Computed values

cubic HPtRh₃ (Pm3̄m, No. 221); r2SCAN meta-GGA; ΔH_f: 0.0 eV atom⁻¹
orthorhombic AlV₂ (Fmmm, No. 69); r2SCAN meta-GGA; ΔH_f: -0.2 eV atom⁻¹
rhombohedral Cu₃S₃TeV (R3m, No. 160); r2SCAN meta-GGA; ΔH_f: -0.6 eV atom⁻¹
hexagonal AlRhTh (P6̄2m, No. 189); r2SCAN meta-GGA; ΔH_f: -0.9 eV atom⁻¹
orthorhombic AlCa₂O₅V (Ima2, No. 46); r2SCAN meta-GGA; ΔH_f: -3.1 eV atom⁻¹
monoclinic calcium monoaluminate (CaAl₂O₄) (P2₁/m, No. 11); r2SCAN+rVV10; ΔH_f: -3.4 eV atom⁻¹ [experimental value: CaAl2O4 (P21/c): formation enthalpy = -2323 kJ/mol (298 K)]
tetragonal Al₃TiZr₂ (P4/mmm, No. 123); r2SCAN meta-GGA; ΔH_f: -0.4 eV atom⁻¹
rhombohedral C₃Ta₄ (R3m, No. 160); r2SCAN+rVV10; ΔH_f: -0.7 eV atom⁻¹
monoclinic AlCuSTe (Cc, No. 9); r2SCAN+rVV10; ΔH_f: -0.6 eV atom⁻¹
orthorhombic FeSiV (Ima2, No. 46), no spin; r2SCAN meta-GGA; ΔH_f: -0.3 eV atom⁻¹
cubic Co₁₆Ge₇O₃₂V (P4̄3m, No. 215); HSE06 hybrid DFT; ΔH_f: -1.7 eV atom⁻¹
Ni2ZnSb (Fm-3m); r2SCAN meta-GGA; ΔH_f: -0.1 eV atom⁻¹